Mg3STe2 in I-4m2 was studied in PBEsol+D3, where its elastic Debye temperature equals 209.1 K.
Within GGA-PBE, CdZn2Se2Te in P3m1 is found to have an elastic Debye temperature of 217.1 K.
PtTa2W in P4/mmm was studied in GGA-PBEsol, where its elastic Debye temperature equals 282.6 K.
Within r²SCAN, rock-salt LuS in Fm-3m is found to have an elastic Debye temperature of 298.2 K.
Within GGA-PBEsol, aluminium monoiodide (AlI) in P6_3/mmc is found to have an elastic Debye temperature of 144.4 K.
Within GGA-PBEsol, RhMoNbTi in F-43m is found to have an elastic Debye temperature of 433.8 K.
Within GGA-PBE, CuIr in P4/mmm is found to have an elastic Debye temperature of 299.5 K.
Within GGA-PBEsol, fluorite-type ScH2 in Fm-3m is found to have an elastic Debye temperature of 777.3 K.
Within r²SCAN, MoRhAl2 in P4/mmm is found to have an elastic Debye temperature of 505.7 K.
AlGaIn2As4 in P-42m was studied in GGA-PBEsol, where its elastic Debye temperature equals 284.6 K.
Within LDA, TiTaC2 in P4/mmm is found to have an elastic Debye temperature of 732.0 K.
Ru3Cu in P4/mmm was studied in GGA-PBE, where its elastic Debye temperature equals 457.4 K.
Within GGA-PBEsol, zinc silicon nitride (ZnSiN2) in R-3m is found to have an elastic Debye temperature of 752.5 K.
Within GGA-PBEsol, BaSrO2 in P4/mmm is found to have an elastic Debye temperature of 355.1 K.
Within r²SCAN, Pd3Mo in I4/mmm is found to have an elastic Debye temperature of 387.9 K.
ZrHfCN in P4/mmm was studied in r²SCAN, where its elastic Debye temperature equals 628.9 K.